| Formula | Symmetry | Case | Method | Result |
|---|---|---|---|---|
| Ti₅Ge₂C₃ | R3̄m | spin-orbit: if heavy | DFT-r2SCAN | electrical resistivity due to phonon scattering at 300 K in the direction of highest conductivity (r²SCAN plus any spin-orbit coupling correction) 13.39 micro-ohm cm; ρ_max/ρ_min over directions (r2SCAN, SOC-corrected where applicable) 3.71; phonon contribution to the resistivity at 77 K from Ziman's formula with the r2SCAN functional and any spin-orbit coupling (SOC) correction 2.33 micro-ohm cm; phonon-limited TCR at 300 K (r2SCAN, including any SOC correction) 0.403 % per K; Drude relaxation time at 300 K (r2SCAN, with any spin-orbit correction) 17.3 fs; plasma energy ħω_p calculated with r2SCAN, including any SOC shift 4.00 eV |
| Pd₄Se | P4̄2₁c | - | DFT-r2SCAN | electrical resistivity due to phonon scattering at 300 K in the direction of highest conductivity (r²SCAN plus any spin-orbit coupling correction) 47.83 micro-ohm cm |